According to DFT-LDA, monoclinic SnGe5S6 (space group P2/m) (remark: doubtful: it includes the strain energy of another functional's geometry) has a formation energy of -0.4 eV/atom.

According to DFT-LDA, trigonal Hg2Be2SeTe3 (space group P3m1) (remark: doubtful: it includes the strain energy of another functional's geometry) has a formation energy of -0.2 eV/atom.

According to r²SCAN, tetragonal ZrIr6Al (space group P4/mmm) has a formation energy of -0.6 eV/atom.

At the MACE-MPA-0 (machine-learned potential) level, orthorhombic CaSO (space group Imm2) (remark: doubtful: it relaxed to a cell whose proportions differ from the given one's by over 8%) shows a formation energy of -1.9 eV/atom.